Computed values

the gas-phase dissociative ionization e⁻ + SiF3(iPr-amd) → SiF2(iPr-amd)⁺ + F + 2 e⁻ (iPr-amd: N,N'-diisopropylacetamidinato) was studied in PBE0-D3(BJ)//ωB97X-D3(BJ) (remark: not checked against measurements), where its 0 K thermochemical threshold energy equals 11.26 eV.